DFT results

We ran DD-PBE0 on HSE06 geometries on an As-on-Si substitution paired with a N interstitial defect in 4H-silicon carbide (P6₃mc, hexagonal) (4H polytype, charge +1, spin 1/2, on the quasi-cubic site of Si, about C1 symmetry, nucleus: As with 4 C at 1.84 to 1.92 Å, part of the defect, 1.84 Å from the atom with the most spin) and found that its quadrupole coupling eQVzz/h of ⁷⁵As is -39.1 MHz and its net spin on the atom (in its Voronoi cell) is 0.001 electrons.